Simulation summary

With HSE06 hybrid DFT, we obtain for Al₂SnO₅ (C2/c, monoclinic) a calculated least direct gap of 5.27 eV and a calculated band gap with spin-orbit coupling of 5.23 eV.

Calculations on Tb3NbO7 (Cmcm) with HSE06 hybrid DFT (remark: 4f levels left out) yield a calculated least direct gap of 4.34 eV.

With HSE06 hybrid DFT, we obtain for Sn₄TeS₃ (Pm, monoclinic) a calculated least direct gap of 1.12 eV and a calculated band gap with spin-orbit coupling of 0.70 eV.

Calculations on MgHgZn₂Se₄ (I-4, tetragonal) with HSE06 hybrid DFT yield a calculated least direct gap of 1.87 eV.

Calculations on KLiTe (P4/nmm, tetragonal) with HSE06+D3 yield a calculated least direct gap of 3.67 eV, a calculated band gap with spin-orbit coupling of 3.40 eV, a density of 3.53 g/cm³ and an energy above competing phases of -69 meV/atom.

With HSE06 hybrid DFT, we obtain for BaY₂Te₄ (Pnma, orthorhombic) a calculated least direct gap of 1.42 eV and a calculated band gap with spin-orbit coupling of 1.18 eV.

Calculations on Sc₂GeSe₄ (Fd-3m, cubic) with HSE06 hybrid DFT yield a calculated least direct gap of 1.29 eV.

With HSE06 hybrid DFT, we obtain for Ag₂ZnIn₂S₅ (C222₁, orthorhombic) a calculated least direct gap of 1.73 eV.

With HSE06 hybrid DFT, we obtain for Mg₂SiSe₄ (I-4, tetragonal) a calculated least direct gap of 3.33 eV and a calculated band gap with spin-orbit coupling of 3.17 eV.

Calculations on Bi₂NiO₆ (P4₂/mnm, tetragonal) with HSE06 hybrid DFT yield a calculated least direct gap of 0.51 eV.

Calculations on Mg₂Al₂S₅ (P-3m1, trigonal) with HSE06 hybrid DFT yield a calculated least direct gap of 3.16 eV.

With HSE06 hybrid DFT, we obtain for BaIn₂Te₄ (I422, tetragonal) a calculated least direct gap of 1.92 eV and a calculated band gap with spin-orbit coupling of 1.29 eV.

With HSE06 hybrid DFT, we obtain for Li₂Sn₂S₃ (C2/c, monoclinic) a calculated least direct gap of 1.22 eV.

With HSE06 hybrid DFT, we obtain for Cd₄Te₃Se (Pmm2, orthorhombic) a calculated least direct gap of 1.39 eV.

Calculations on TlMoF₄ (C2/c, monoclinic) with r2SCAN+U yield a calculated least direct gap of 3.69 eV.

Calculations on Cs3BP2 (C2/c) with HSE06 hybrid DFT yield a calculated least direct gap of 2.51 eV and a calculated band gap with spin-orbit coupling of 2.41 eV.